Simulation summary

| crystal | case | method | remark | result |
|---|---|---|---|---|
| α-cristobalite SiO2 (101) with silanol number α_OH = 4.9 nm⁻² (single silanols) | C atom (bonded to 3 H and C; one of 8 alike) of intact adsorbed Hf(OiPr)4, adsorbate coverage of 0.61 per nm² | r2SCAN+rVV10 | at best metastable, as a reacted form is lower | bond length C-H 1.09 Å; bond length C-C 1.52 Å; height above the adsorbate-free surface's top heavy atom 3.8 Å |
| bare (0001)-oriented ruthenium surface | C atom (bonded to 2 H and 2 C; one of 2 alike) of intact adsorbed trimethyl(pyrrolidino)silane, adsorbate coverage of 0.99 per nm² | r2SCAN+rVV10 | - | bond length C-H 1.09 Å; bond length C-C 1.52 Å; height above the adsorbate-free surface's top heavy atom 3.7 Å |
| amorphous HfO2 with a surface OH density of 6.7 nm⁻² | C atom (bonded to 3 H and C; one of 4 alike) of intact adsorbed Si(OEt)4, adsorbate coverage of 0.84 per nm² | r2SCAN+rVV10 | one small patch, and a learned potential made the glass; a bond of the surface opens | bond length C-H 1.09 Å; bond length C-C 1.51 Å; height above the adsorbate-free surface's top heavy atom 1.2 Å |
| bare (110)-oriented molybdenum surface | C atom (bonded to 3 H and C) of intact adsorbed EtOH, adsorbate coverage of 0.89 per nm² | r2SCAN+rVV10 | - | bond length C-H 1.09 Å; bond length C-C 1.50 Å; height above the adsorbate-free surface's top heavy atom 3.9 Å |
| Si(100)-(2×1) with the dangling bond of every dimer atom saturated by one H | C atom (in C3H9Si; bonded to 3 H and Si; one of 3 alike) of the adsorbed product of the step Si-H* + SiMe3(NMe2) → Si-SiMe3* + HNMe2, adsorbate coverage of 0.85 per nm² | r2SCAN+rVV10 | the product may have lower forms | bond length C-H 1.09 Å; bond length C-Si 1.87 Å; height above the adsorbate-free surface's top heavy atom 2.6 Å |